{"compound": "Ba2YInTe5", "space_group": "Cmc21, No. 36", "method": "r²SCAN and r²SCAN+rVV10", "remark": "signs depend on the cell's orientation", "ionic Pockels coefficient r13 [pm/V]": 0.54, "ionic Pockels coefficient r51 [pm/V]": 0.30, "ionic Pockels coefficient r23 [pm/V]": -0.68, "ionic Pockels coefficient r42 [pm/V]": -0.75, "ionic Pockels coefficient r33 [pm/V]": 0.16}
{"compound": "CuInTe2", "space_group": "Pmn21, No. 31", "method": "r²SCAN+rVV10", "phonon free energy at 50 K [meV atom⁻¹]": 20, "phonon free energy at 100 K [meV atom⁻¹]": 12, "phonon free energy at 200 K [meV atom⁻¹]": -16, "phonon free energy at 298 K [meV atom⁻¹]": -57, "phonon free energy at 600 K [meV atom⁻¹]": -225, "phonon free energy at 1000 K [meV atom⁻¹]": -507}
{"compound": "Li3RhH4", "space_group": "Cmcm", "system": "electrons", "method": "r²SCAN + SOC", "remark": "The undoped crystal's own electrons and holes change the coefficient by 10 μV/K or more up to 10¹⁹ per cm³ at 600 K and up to 10¹⁹ at 900 K, and the second set's often at heavier doping and lower temperature too. Those values hang on the gap, and on giving electrons and holes the same relaxation time. r2SCAN usually makes a gap too narrow. HSE06 gives these bands a gap of 1.00 eV", "absolute Seebeck coefficient S(T = 600 K) at doping level N = 1e+18 cm⁻³ [uV/K]": -250, "absolute Seebeck coefficient S(T = 600 K) at doping level N = 1e+19 cm⁻³ [uV/K]": -364, "absolute Seebeck coefficient S(T = 600 K) at doping level N = 1e+20 cm⁻³ [uV/K]": -198, "absolute Seebeck coefficient S(T = 600 K) at doping level N = 1e+21 cm⁻³ [uV/K]": -80}
{"compound": "Rb2SbF5", "space_group": "Cmcm, No. 63", "method": "r²SCAN", "highest polar longitudinal optical phonon frequency [cm⁻¹]": 559}
{"compound": "BSe", "space_group": "R-3m, No. 166", "method": "r²SCAN+rVV10", "phonon cutoff frequency [cm⁻¹]": 1042, "average phonon frequency ⟨ω⟩ [cm⁻¹]": 409, "Debye temperature from the mean phonon frequency [K]": 784, "max. phononic bandgap width [cm⁻¹]": 299, "zero-point energy correction [meV atom⁻¹]": 76.0, "isochoric specific heat capacity (298 K) [kJ/(kg K)]": 0.397}
{"compound": "BaCaTe4", "space_group": "P4/nbm", "system": "holes", "method": "r²SCAN + SOC", "remark": "The undoped crystal's own electrons and holes change the coefficient by 10 μV/K or more up to 10¹⁹ per cm³ at 600 K and up to 10¹⁹ at 900 K, and the second set's often at heavier doping and lower temperature too. Those values, of which some even have their sign reversed, hang on the gap, and on giving electrons and holes the same relaxation time. r2SCAN usually makes a gap too narrow. HSE06 gives these bands a gap of 0.80 eV", "peak τ-scaled power factor σS²/τ at 300 K [×10¹⁰ W/(m K² s)]": 3.9, "peak τ-scaled power factor σS²/τ at 600 K [×10¹⁰ W/(m K² s)]": 10, "peak τ-scaled power factor σS²/τ at 900 K [×10¹⁰ W/(m K² s)]": 17}
{"compound": "La2RhCuAs2O2", "space_group": "P-4m2, No. 115", "method": "r²SCAN", "mean force-constant self-term for La [N/m]": 161, "mean force-constant self-term for Rh [N/m]": 134, "mean force-constant self-term for Cu [N/m]": 71, "mean force-constant self-term for As [N/m]": 131, "mean force-constant self-term for O [N/m]": 124}
{"compound": "Th3As4", "space_group": "I-43d", "method": "r²SCAN+rVV10 and r²SCAN", "remark": "signs depend on the cell's orientation", "piezoelectric charge constant (d14) [pC/N]": -7.5}
{"compound": "half-Heusler NbRuSb", "space_group": "F-43m", "system": "holes", "method": "HSE06 + SOC", "absolute Seebeck coefficient S(T = 900 K) at doping level N = 1e+18 cm⁻³ [uV/K]": 537, "absolute Seebeck coefficient S(T = 900 K) at doping level N = 1e+19 cm⁻³ [uV/K]": 562, "absolute Seebeck coefficient S(T = 900 K) at doping level N = 1e+20 cm⁻³ [uV/K]": 368, "absolute Seebeck coefficient S(T = 900 K) at doping level N = 1e+21 cm⁻³ [uV/K]": 183}
{"compound": "inverse trirutile Cr2WO6", "method": "PBEsol+U", "static dielectric constant ε0": 17.8}
{"compound": "TlH5P2O8", "space_group": "C2/c, No. 15", "system": "p-type carriers", "method": "r²SCAN + SOC", "remark": "The holes are so heavy that they may hop rather than move in bands, which the calculation assumes", "absolute Seebeck coefficient S(T = 600 K) at doping level N = 1e+18 cm⁻³ [uV/K]": 790, "absolute Seebeck coefficient S(T = 600 K) at doping level N = 1e+19 cm⁻³ [uV/K]": 591, "absolute Seebeck coefficient S(T = 600 K) at doping level N = 1e+20 cm⁻³ [uV/K]": 394, "absolute Seebeck coefficient S(T = 600 K) at doping level N = 1e+21 cm⁻³ [uV/K]": 201}
{"compound": "La3Ga4Cl", "space_group": "I4/mcm, No. 140", "method": "HSE06 + SOC", "S_undoped(300 K) [uV/K]": -4, "S_undoped(600 K) [uV/K]": -3, "S_undoped(900 K) [uV/K]": 1}
{"compound": "CuVO3F", "space_group": "P-1, No. 2", "system": "at 300 K", "method": "r²SCAN", "κ-weighted median phonon group velocity for transport along the most conductive direction [km s⁻¹]": 2.8, "τ_median of heat carriers along the axis of largest κ [ps]": 5.2}
{"compound": "La2OS2", "space_group": "Cmc21, No. 36", "system": "at 300 K", "method": "r²SCAN", "frequency ω at which the normalized cumulative κL of 100 nm grains reaches 50% [cm⁻¹]": 56, "frequency ω at which the normalized cumulative κL of 100 nm grains reaches 90% [cm⁻¹]": 181}
{"compound": "La2SnS5", "space_group": "Pbam, No. 55", "system": "conduction electrons", "method": "r²SCAN + SOC", "remark": "The undoped crystal's own electrons and holes change the coefficient by 10 μV/K or more up to 10¹⁹ per cm³ at 600 K and up to 10¹⁹ at 900 K, and the second set's often at heavier doping and lower temperature too. Those values hang on the gap, and on giving electrons and holes the same relaxation time. r2SCAN usually makes a gap too narrow. HSE06 gives these bands a gap of 0.60 eV", "(PF/τ)_max (600 K, abs(S) ≥ 100 μV/K) [×10¹⁰ W/(m K² s)]": 4.7, "(PF/τ)_max (900 K, abs(S) ≥ 100 μV/K) [×10¹⁰ W/(m K² s)]": 9.8}
{"compound": "NaCl-type SnTe", "method": "r²SCAN + SOC", "remark": "The undoped crystal's own electrons and holes change the coefficient by 10 μV/K or more up to 10¹⁸ per cm³ at 300 K, up to 10¹⁹ at 600 K and up to 10²⁰ at 900 K, and the second set's often at heavier doping and lower temperature too. Those values hang on the gap, and on giving electrons and holes the same relaxation time. r2SCAN usually makes a gap too narrow. HSE06 gives these bands a gap of 0.06 eV", "intrinsic thermopower at 300 K with a scattering rate proportional to the density of states [uV/K]": 272, "intrinsic thermopower at 600 K with a scattering rate proportional to the density of states [uV/K]": 152, "intrinsic thermopower at 900 K with a scattering rate proportional to the density of states [uV/K]": 110}